First-principles data

Within r²SCAN+U, RbLiNpBr5 (C2/c) is found to have a net magnetic moment μ of 0.00 μB per atom.
ZrGe2 (Cmcm, No. 63) was studied in r2SCAN, where its absorption cross section per unit volume of a small sphere in water from 400 to 700 nm equals 10 μm²/μm³ and its absorption cross section per unit volume of a small sphere in water from 700 to 1350 nm equals 3.6 μm²/μm³.